Simulation summary

Within GGA-PBEsol, tetragonal Ni5In2Sn (space group #139) is found to have a V/N of 14 A^3/atom.
Within GGA-PBEsol, hexagonal Y2Ag (space group #189) (pressure: 1 GPa) is found to have a V/N of 26 A^3/atom.